DFT results

monoclinic CaAg2CuF6 [P2_1/c]; r²SCAN; effective mass of holes at 6° to the ab-plane normal: 7.0 m_0; hole effective mass m_h* at 6° from [100]: 23 m_0; m*_h,b: 32 m_0
Sr5Sn2 [C2/c]; r²SCAN; modulus of elasticity in shear: 11.5 GPa; Young's modulus of elasticity: 29.3 GPa; Poisson's ratio σ: 0.27; density: 3.78 g/cc; bulk modulus B: 20.4 GPa; universal anisotropy: 2.2
monoclinic Pr4(SeO3)2(SeO4)F6 [C2/c]; r2SCAN shifted to the HSE06 gap; index of refraction at 589 nm along a principal axis tilted 7° from a: 1.74; refractive index for 589 nm light polarised parallel to the b-axis: 1.81; n(589 nm) nearly ⊥ ab: 1.83
HgCd3Se4 [P-43m]; r2SCAN+rVV10; average Hg Bader charge: 0.44 e; average Cd Bader charge: 0.81 e; average Se Bader charge: -0.72 e